Calculated properties

SiSn (R-3m), +2% isotropic strain within the (11-20) plane / PET-OMat-S (machine-learned potential) / volume 29 Å³/atom
TaMoS<sub>2</sub>Se<sub>2</sub> (P3m1) / PBE+D3(BJ) / volume 19 Å³/atom
NbMo (Cmmm) / SevenNet-0 (machine-learned potential) / volume 17 Å³/atom
VMoN<sub>2</sub> (P4/mmm), under 6 GPa / GGA-PBEsol / volume 9 Å³/atom